Simulation summary

Formula; Space group; Theory; Small-sphere absorption in water over the 400–700 nm range [μm²/μm³]; Small-sphere absorption in water over the 700–1350 nm range [μm²/μm³]
orthorhombic Y2Pt3Si5; Ibam; DFT (r2SCAN); 13; 5.6